DFT results

We ran r2SCAN on Sc2GeSe (R-3m) and found that its r2SCAN BTE mean free path Λ_50 at 50% thermal conductivity accumulation at room temperature is 24.7 nm and its proportion of heat-carrying phonon scattering due to four-phonon interactions in an r2SCAN BTE calculation at room temperature is 9.3 %.
When Ti3Mg4O10 (Pbca) is calculated with r2SCAN, the r2SCAN BTE mean free path Λ_50 at 50% thermal conductivity accumulation at room temperature is 5.8 nm and the proportion of heat-carrying phonon scattering due to four-phonon interactions in an r2SCAN BTE calculation at room temperature is 14.7 %.
When ZrLa2O5 (Pnma) is calculated with r2SCAN, the r2SCAN BTE mean free path Λ_50 at 50% thermal conductivity accumulation at room temperature is 15.1 nm, the r2SCAN-BTE orientationally averaged lattice thermal conductivity at room temperature in the isotopically pure limit is 1.79 W m⁻¹ K⁻¹ and the proportion of heat-carrying phonon scattering due to four-phonon interactions in an r2SCAN BTE calculation at room temperature is 18.9 %.
We ran r²SCAN+rVV10 on Ge3Te4 (R-3m) and found that its r2SCAN BTE mean free path Λ_50 at 50% thermal conductivity accumulation at room temperature is 10.8 nm and its proportion of heat-carrying phonon scattering due to four-phonon interactions in an r2SCAN BTE calculation at room temperature is 9.5 %.
We ran r²SCAN+rVV10 on GaHgSbTe (R3m) and found that its r2SCAN BTE mean free path Λ_50 at 50% thermal conductivity accumulation at room temperature is 14.2 nm, its proportion of heat-carrying phonon scattering due to four-phonon interactions in an r2SCAN BTE calculation at room temperature is 29.8 % and its phonon thermal conductivity at 50 nm grain size normalized to the bulk value (r2SCAN with dispersion, 300 K) is 68.4 %.
We ran r2SCAN on BaZn2As2O8 (P21/c) and found that its r2SCAN BTE mean free path Λ_50 at 50% thermal conductivity accumulation at room temperature is 23.3 nm and its proportion of heat-carrying phonon scattering due to four-phonon interactions in an r2SCAN BTE calculation at room temperature is 34.0 %.
When InSc4N3 (P63/mmc) is calculated with r2SCAN, the r2SCAN BTE mean free path Λ_50 at 50% thermal conductivity accumulation at room temperature is 22.9 nm and the proportion of heat-carrying phonon scattering due to four-phonon interactions in an r2SCAN BTE calculation at room temperature is 4.9 %.
When BiSb3Te6 (R3m) is calculated with r²SCAN+rVV10, the r2SCAN BTE mean free path Λ_50 at 50% thermal conductivity accumulation at room temperature is 14.7 nm, the r2SCAN-BTE orientationally averaged lattice thermal conductivity at room temperature in the isotopically pure limit is 1.25 W m⁻¹ K⁻¹ and the proportion of heat-carrying phonon scattering due to four-phonon interactions in an r2SCAN BTE calculation at room temperature is 8.8 %.
We ran r²SCAN+rVV10 on SnGd2I2 (P-3m1) and found that its r2SCAN BTE mean free path Λ_50 at 50% thermal conductivity accumulation at room temperature is 33.4 nm and its proportion of heat-carrying phonon scattering due to four-phonon interactions in an r2SCAN BTE calculation at room temperature is 10.9 %.
We ran r2SCAN on Cu3AsTe4 (I-42m) and found that its r2SCAN BTE mean free path Λ_50 at 50% thermal conductivity accumulation at room temperature is 69.3 nm and its r2SCAN four-phonon scattering fraction for heat-carrying modes at room temperature is 14.7 %.
When Gd7Ni2Te2 (Imm2) is calculated with r2SCAN, the r2SCAN BTE mean free path Λ_50 at 50% thermal conductivity accumulation at room temperature is 20.9 nm, the proportion of heat-carrying phonon scattering due to four-phonon interactions in an r2SCAN BTE calculation at room temperature is 4.7 % and the r2SCAN gain in phonon thermal conductivity at room temperature with all elements monoisotopic is 0.96 %.
We ran r²SCAN+rVV10 on NbFeTe3 (P21/m) and found that its r2SCAN BTE mean free path Λ_50 at 50% thermal conductivity accumulation at room temperature is 38.3 nm and its proportion of heat-carrying phonon scattering due to four-phonon interactions in an r2SCAN BTE calculation at room temperature is 3.7 %.
When Nb2Ce5O12 (C2/m) is calculated with r2SCAN, the r2SCAN BTE mean free path Λ_50 at 50% thermal conductivity accumulation at room temperature is 67.3 nm and the proportion of heat-carrying phonon scattering due to four-phonon interactions in an r2SCAN BTE calculation at room temperature is 3.8 %.
When Bi2Sc2BaO (P4/mmm) is calculated with r²SCAN+rVV10, the r2SCAN BTE mean free path Λ_50 at 50% thermal conductivity accumulation at room temperature is 8.2 nm and the proportion of heat-carrying phonon scattering due to four-phonon interactions in an r2SCAN BTE calculation at room temperature is 11.9 %.
When Sc6NpO12 (R-3) is calculated with r2SCAN, the r2SCAN BTE mean free path Λ_50 at 50% thermal conductivity accumulation at room temperature is 48.2 nm, the proportion of heat-carrying phonon scattering due to four-phonon interactions in an r2SCAN BTE calculation at room temperature is 4.8 % and the fraction of bulk lattice thermal conductivity retained at a grain size of 50 nm at room temperature (r2SCAN) is 56.7 %.
When CuLaAsO (P4/nmm) is calculated with r2SCAN, the r2SCAN BTE mean free path Λ_50 at 50% thermal conductivity accumulation at room temperature is 9.6 nm and the r2SCAN four-phonon scattering fraction for heat-carrying modes at room temperature is 20.34 %.